Computed values

* Rh (Im-3m): TPSS (remark: doubtful: it includes the strain energy of another functional's geometry) total energy with respect to the face-centered cubic phase 340.6 meV/atom
* hexagonal xenon (P6$_{3}$/mmc): PET-OMAD-S+D3(BJ) (machine-learned potential) total energy with respect to the face-centered cubic phase 0.56 meV/atom
* cubic krypton (Im$\bar{3}$m): rVV10 total energy with respect to the face-centered cubic phase 7.32 meV/atom
* body-centered cubic argon: PET-OMat-S (machine-learned potential) (remark: doubtful: it includes the strain energy of another functional's geometry) total energy with respect to the face-centered cubic phase 4.27 meV/atom
* cubic copper (Im$\bar{3}$m): GFN1-xTB (tight binding) total energy with respect to the face-centered cubic phase 16.67 meV/atom
* fcc Rn, relaxed from R$\bar{3}$m: r2SCAN+rVV10 total energy with respect to the face-centered cubic phase 0.00 meV/atom
* hcp nickel (P6$_{3}$/mmc): DFT-PBEsol total energy with respect to the face-centered cubic phase 26.43 meV/atom, isotropic Poisson ratio (VRH) 0.327, longitudinal acoustic velocity (polycrystalline average) 6.067 km s⁻¹, polycrystalline shear wave velocity 3.078 km s⁻¹, Debye temperature (elastic) 470.6 K; vs measured: Ni (Fm-3m): Poisson's ratio = 0.306 (isotropic, unmagnetised), longitudinal speed of sound = 5.6 km/s (approximate), transverse speed of sound = 3000 m/s (298 K); Ni (phase not stated): Debye temperature = 450 K (low-temperature limit, approximate)
* rhombohedral platinum (R$\bar{3}$m): LDA (VWN) (remark: doubtful: it includes the strain energy of another functional's geometry) total energy with respect to the face-centered cubic phase 43.83 meV/atom